Calculated properties

HSE06 ΔSCF on r2SCAN+rVV10 geometries predicts that a Ta atom (in F5Ta; bonded to 5 F, and to Cl of the surface) of reacted TaF5 (turned into ClF5Ta (with Cl from the slab, on Si)) on Si(100)-(2×1) with the dangling bond of every dimer atom saturated by one Cl (coverage 0.85 per nm²) (remark: its lab check passed, but had no case like this; its calibration, in a metal, may not carry over; other products may be lower; less sure, as electrons probably drifted into a level that the hole pulls down; less sure for a transition metal in a compound) has a core-level Ta 4f7/2 binding energy (from the vacuum level of the adsorbate-free surface, calibrated to one measured line) of 33.62 eV.
HSE06 ΔSCF on r2SCAN+rVV10 geometries gives a Ta atom (in C10H30N5Ta; bonded to 5 N, and to O of the surface) of reacted Ta(NMe2)5 (split into C8H24N4Ta (on Hf and O) and C2H6N (on Hf)) on bare monoclinic HfO2(001) (coverage 0.95 per nm²) (remark: its lab check passed, but had no case like this; the surface is metastable, as it has a lower form; includes a rearrangement of the slab; its calibration, in a metal, may not carry over; other products may be lower; less sure for a transition metal in a compound) a core-level Ta 4f7/2 binding energy (from the vacuum level of the adsorbate-free surface, calibrated to one measured line) of 30.67 eV.
PBEsol ΔSCF on r2SCAN+rVV10 geometries gives a Ta atom (in Cl3Ta; bonded to 3 Cl, and to 3 O of the surface) of the adsorbed product of the step O-H* + O-TaCl4* → (O)2TaCl3* + HCl (earlier: TaCl5 binds at O-H and loses Cl as HCl) on hydroxyl-terminated α-Al₂O₃(0001) at a bridging OH coverage of 15.3 nm⁻² (coverage 0.73 per nm²) (remark: its lab check passed, but had no case like this; its calibration, in a metal, may not carry over; the product may have lower forms; less sure for a transition metal in a compound) a core-level Ta 4f7/2 binding energy (from the vacuum level of the adsorbate-free surface, calibrated to one measured line) of 30.00 eV.
r2SCAN ΔSCF on r2SCAN+rVV10 geometries gives a surface Ta atom (bonded to 2 H and 10 Ta, and to 2 Si of the adsorbate; 0.1 Å above the adsorbate-free surface's top heavy atom) beside reacted Si2H6 (split into H2Si2 (on Ta) and 4 × H (on Ta)) on Ta(110) (clean surface) (coverage 0.81 per nm²) (remark: its lab check passed, but had no case like this; other products may be lower) a core-level Ta 4f7/2 binding energy (from the Fermi level, calibrated to one measured line) of 22.11 eV, a core-level Ta 4f7/2 binding-energy shift (relative to the substrate's own line) of 0.54 eV, an initial-state part of the Ta 4f7/2 shift (relative to the substrate's own line) of 0.49 eV and a final-state (screening) part of the Ta 4f7/2 shift (relative to the substrate's own line) of 0.05 eV.
r2SCAN ΔSCF on r2SCAN+rVV10 geometries gives a Ta atom (in C8H24N4Ta; bonded to 4 N, and to O of the surface) of the adsorbed product of the step O-H* + Ta(NMe2)5 → O-Ta(NMe2)4* + HNMe2 on Ge(100)-(2×1) with one OH and one H coadsorbed on each dimer in a non-alternating arrangement along the row (coverage 0.78 per nm²) (remark: its lab check passed, but had no case like this; its calibration, in a metal, may not carry over; the product may have lower forms; less sure for a transition metal in a compound) a core-level Ta 4f7/2 binding energy (from the vacuum level of the adsorbate-free surface, calibrated to one measured line) of 29.18 eV.
PBEsol ΔSCF on r2SCAN+rVV10 geometries gives a surface Ta atom (bonded to 6 O; 3.8 Å below the adsorbate-free surface's top heavy atom) beside intact adsorbed pyridine on amorphous Ta2O5 with 4.7 OH per nm² (coverage 0.79 per nm²) (remark: its lab check passed, but had no case like this; one small patch, and a learned potential made the glass; the surface is metastable, as it has a lower form; its calibration, in a metal, may not carry over; less sure for a transition metal in a compound) a core-level Ta 4f7/2 binding energy (from the vacuum level of the adsorbate-free surface, calibrated to one measured line) of 30.45 eV.
PBEsol ΔSCF on r2SCAN+rVV10 geometries predicts that a surface Ta atom (bonded to 5 N, and to Cl of the adsorbate; 0.6 Å below the adsorbate-free surface's top heavy atom; one of 3 alike) beside intact adsorbed SiHCl3 on clean, distorted cubic TaN(100) surface (coverage 0.65 per nm²) (remark: its lab check passed, but had no case like this; the thin slab distorts; the surface is metastable, as it has a lower form; partly dissociated, with a bond stretched by over 18%; the slab is probably too thin, so it may be 0.4 eV off; its calibration, in a metal, may not carry over; at best metastable, as a reacted form is lower) has a core-level Ta 4f7/2 binding energy (from the Fermi level, calibrated to one measured line) of 23.82 eV.
PBEsol ΔSCF on r2SCAN+rVV10 geometries gives a Ta atom (bonded to 5 Cl, and to O of the surface) of intact adsorbed TaCl5 on bare monoclinic ZrO2(-111) (coverage 0.75 per nm²) (remark: its lab check passed, but had no case like this; its calibration, in a metal, may not carry over; less sure for a transition metal in a compound) a core-level Ta 4f7/2 binding energy (from the vacuum level of the adsorbate-free surface, calibrated to one measured line) of 31.31 eV.